1. huntite-type NdGa3(BO3)4: HSE06 hybrid DFT lattice thermal conductivity (LTC) along the highest-LTC direction, HSE06-BTE, 300 K 5.52 W/m-K, HSE06 gain in phonon thermal conductivity at 300 K on removing isotope scattering 1.73 %
2. cubic Fe2CrAl (space group F-43m): r2SCAN meta-GGA modulus of elasticity in shear 64 GPa, Young's modulus E 166 GPa
3. rhombohedral Ga3AlO6 (space group R-3): r2SCAN meta-GGA mean atomic volume 9.3 Å³/atom
4. corundum-type Mg4Ta2O9: G0W0 with spin-orbit coupling theoretical band-gap energy 6.94 eV